DFT results

At the DFT (r2SCAN) level, LaPt<sub>4</sub>Si (space group P6/mmm) shows an E<sub>form</sub> of -0.99 eV/atom.

At the DFT (r2SCAN) level, Fe<sub>2</sub>KO<sub>4</sub>Tl (space group R-3) shows an E<sub>form</sub> of -1.57 eV/atom.